{"formula": "OH-terminated amorphous InGaZnO4 (6.9 OH nm⁻²)", "case": "surface Zn atom (bonded to 4 O, and to O of the adsorbate; 2.5 Å below the adsorbate-free surface's top heavy atom) beside reacted CO2 (turned into CHO3 (with OH from the slab, on In and Zn)), adsorbate coverage of 0.86 per nm²", "xc": "PBEsol ΔSCF on r²SCAN+rVV10 geometries", "remark": "its lab check passed, but had no case like this; one small patch, and a learned potential made the glass; the surface is metastable, as it has a lower form; other products may be lower", "core-level Zn 2p3/2 binding-energy shift (relative to the substrate's own line) [eV]": 0.15}